Compound & Space group & System & Theory & Result \\
\hline
hexagonal GaPt5 & P-62m, No. 189 & - & r2SCAN-L & electronic DOS in a window of about ±0.2 eV centered on the Fermi energy 1.052 states/eV per atom \\
orthorhombic Ag3Pt3Mo2 & Amm2, No. 38 & - & r2SCAN & electronic DOS in a window of about ±0.2 eV centered on the Fermi energy 0.933 states/eV per atom \\
HfNbMo2N4 & P2/m & - & HSE06 & electronic DOS in a window of about ±0.2 eV centered on the Fermi energy 0.336 states/eV per atom \\
orthorhombic InAu2Zr & Pmmm, No. 47 & - & PBEsol & electronic DOS in a window of about ±0.2 eV centered on the Fermi energy 0.621 states/eV per atom; G_VRH 21.71 GPa; Young's modulus (Voigt–Reuss–Hill average) 61.28 GPa; directionally averaged bare plasma frequency 5.970 eV; direction-averaged ρλ 9.979 10⁻¹⁶ Ω m²; Hill-averaged Poisson ratio 0.411 \\
Ga3GeSe2 & Immm & - & HSE06 & electronic DOS in a window of about ±0.2 eV centered on the Fermi energy 0.193 states/eV per atom; G_VRH 39.47 GPa; Young's modulus (Voigt–Reuss–Hill average) 98.02 GPa; Hill-averaged Poisson ratio 0.242; longitudinal acoustic velocity (polycrystalline average) 4.360 km s⁻¹; isotropic aggregate VS 2.545 km s⁻¹ \\
cubic Zr3ScO & Pm-3m, No. 221 & - & LDA & electronic DOS in a window of about ±0.2 eV centered on the Fermi energy 0.949 states/eV per atom \\
Ca2AuCuP2 & P-6m2 & -0.5% biaxial strain in the (10-10) plane & r2SCAN & electronic DOS in a window of about ±0.2 eV centered on the Fermi energy 0.172 states/eV per atom; strain energy Es 0.423 meV/atom; mean biaxial stress (tension positive) -0.716 GPa \\
tetragonal Ga2PN & P4/mmm, No. 123 & -1.2% (001) biaxial strain & r2SCAN & electronic DOS in a window of about ±0.2 eV centered on the Fermi energy 0.369 states/eV per atom; Fermi-surface average of vF 5.550 10⁵ m/s; strain energy Es 3.550 meV/atom; mean biaxial stress (tension positive) -3.597 GPa \\